DFT-r2SCAN run on SrCuZnGe₂ (I-4m2) finished: Ge 4p orbital occupancy per atom = 3.7, normalized first moment of the occupied Ge 4p projected density of states about EF = -2.93 eV